compound, space group, system, method, remark, result
boron arsenide (BAs), F-43m, "pulled along [100] under a steady isostatic pressure of 4 GPa, otherwise free to deform, stress and strain zeroed after pressurization", r²SCAN, -, strain enthalpy (at 15% tensile strain) 244.2 meV/atom; strain enthalpy (at 17.5% tensile strain) 327.0 meV/atom; strain enthalpy (at 20% tensile strain) 419.4 meV/atom; strain enthalpy (at 22.5% tensile strain) 520.2 meV/atom; strain enthalpy (at 25% tensile strain) 627.6 meV/atom; strain enthalpy (at 27.5% tensile strain) 739.6 meV/atom
"gallium zinc oxide (amorphous, 1 Ga per 2 Zn)", -, "Zn atom (bonded to 4 O; 2.65 Å from the defect) at an O vacancy holding two H (charge +2; as one H on metal and a hydroxyl; the missing O was bonded to 4 Zn; nearest metals Zn at 1.8 Å, Zn at 1.9 Å, Zn at 2.1 Å, Zn at 2.4 Å and Zn at 3.4 Å)", r²SCAN, such values missed their lab check; a learned potential made the glass, quadrupole coupling C_Q of ⁶⁷Zn -22.7 MHz; field-gradient asymmetry η 0.59